DFT results

Bi₆GeTe₉I₂ (space group P3̄m1) by r2SCAN+rVV10 => ρ 7.13 g/cm3, E_compound − E_competing phases 22 meV atom⁻¹, E_coh 2.76 eV per atom
Ir₃AlSi₃ (space group P4₁2₁2) by HSE06 => calculated band gap 0.66 eV